Computed values

Calculations on In₃PdSc₄ (P4/mmm) with r2SCAN yield a log moment slope with log volume of -0.10 and a hydrostatic bulk modulus of 79.1 GPa.